DFT results

| Compound | Symmetry | Case | Functional | net Bader charge on Zr in the ground state [e] | Change in Zr Bader charge relative to the perfect crystal [e] |
|---|---|---|---|---|---|
| monoclinic ZrO2 | P21/c | Sr on Zr's site, charge -2, atom: Zr with 7 O at 1.95 to 2.29 Å, 4.0 Å from the defect | DFT-r2SCAN | 2.63 | -0.03 |